formula  symmetry  case  functional  remark  result  measured
Al₄W  I4/m  (100) plane strained biaxially by +2.4%, remaining dimensions unchanged  SevenNet-0 (machine-learned potential)  -  strain-induced change in total energy 12.93 meV atom⁻¹; mean in-plane stress (negative in compression) 5.300 GPa  -
C40 VSi₂  P6₄22  -1.5% biaxial strain parallel to (10-10)  r2SCAN meta-GGA  -  unit cell dimension c 6.226 Å; mass per unit volume 4.866 g/cc; nearest-neighbor distance averaged over all atoms 2.440 Å; smallest first-neighbour distance of vanadium 2.457 Å; maximum distance from V to its first-shell neighbors 2.668 Å; out-of-plane strain normal to (10-10) 0.537 %  unstrained VSi2 (P6222): a = 4.571, c = 6.372 Å; unstrained VSi2 (hexagonal, P6222): density 4.5 g/cm³
BaCaTi2O6  P4mm  -  DFT (PBE)  doubtful  directionally averaged hole effective mass (harmonic mean) 1.586 mₑ  -
ordered Sn₀.₅Si₀.₅Ge₂Pb  Amm2  +1.5% biaxial strain parallel to (010)  DFT (PBE)  doubtful: the average over energy may be far from the value at the Fermi level itself, and can even change the other way  density of states within about 0.2 eV of the Fermi energy 0.143 states/eV per atom  -
WSSe  P-6m2  -1% biaxial strain parallel to (0001)  GFN1-xTB (tight binding)  doubtful  average electron effective mass 0.63 mₑ  -
ordered CuIn₀.₅Ga₀.₅O₂  C2/m  uniaxially strained by +2% along [001]  r2SCAN meta-GGA  doubtful  directionally averaged hole effective mass (harmonic mean) 2.549 mₑ  -
BeHgS₂  P4/mmm  -  DFT (PBEsol)  -  calculated VBM–CBM gap 0.00 eV  -
Nb₂TaC₃  I4/mmm  -  PET-OMAD-S (machine-learned potential)  -  elastic constant C44 111.5 GPa; Hill-averaged Poisson ratio 0.282; longitudinal acoustic velocity (polycrystalline average) 6.901 km s⁻¹; polycrystalline shear wave velocity 3.804 km s⁻¹; Debye temperature from elastic constants 567.5 K  -